Calculated properties

We ran HSE06 hybrid DFT on Ba₄GaO₈Sb in Cmmm and found that its calculated energy band gap is 4.3 eV.

When Cr₃Mg₂O₈ in P1̄ is calculated with r2SCAN+U, the calculated energy band gap is 0.5 eV.

We ran r2SCAN meta-GGA on AlCa₂Zn in Amm2 and found that its calculated energy band gap is 0.0 eV.

When C₁₂H₂₀N₁₂Na₂NiO₁₈ in P1̄ is calculated with r2SCAN+rVV10, the calculated energy band gap is 2.0 eV.

When C22H26CdCl2N6O12 in P-1 is calculated with r2SCAN+rVV10, the calculated energy band gap is 2.7 eV.

When Cl₆KPbTb in P3̄1c is calculated with r2SCAN+rVV10 (remark: 4f levels left out), the calculated energy band gap is 5.0 eV.

We ran HSE06 hybrid DFT on Cl₇Na₅Sr in Cmcm and found that its calculated energy band gap is 6.5 eV.

When Ba₂Bi₂Sr in P4/mbm is calculated with HSE06 hybrid DFT, the calculated energy band gap is 0.0 eV.

When CrLaMoO₆ in P3̄1c is calculated with r2SCAN+U, the calculated energy band gap is 1.6 eV.

We ran r2SCAN+U on O₉P₂Pu₂ in C222₁ and found that its calculated energy band gap is 1.6 eV.

We ran HSE06 hybrid DFT on Cl₆LiNaTe in P3̄1c and found that its calculated energy band gap is 3.9 eV.

When Ba₂InSe₅Ti in Cmc2₁ is calculated with HSE06 hybrid DFT, the calculated energy band gap is 2.0 eV.

When Pu₂Se₆Tl₃V in C2/m is calculated with HSE06 hybrid DFT, the calculated energy band gap is 0.8 eV.

When Al₂NiZr in Cmcm is calculated with r2SCAN meta-GGA, the calculated energy band gap is 0.0 eV.

When BaMgO₈Ru₂ in P3̄ is calculated with HSE06 hybrid DFT, the calculated energy band gap is 2.6 eV.

We ran HSE06 hybrid DFT on BaLaMn₂Se₅ in P4/mmm and found that its calculated energy band gap is 0.0 eV.